With rev-vdW-DF2, we obtain for Ti(CH3C(CH2)CH3)I3 adsorbed on Al-terminated γ-TiAl(110) (remark: some starts fell apart, so it may be short-lived) a r_max(Ti–I), adsorbate-internal bonds of 2.99 angstrom.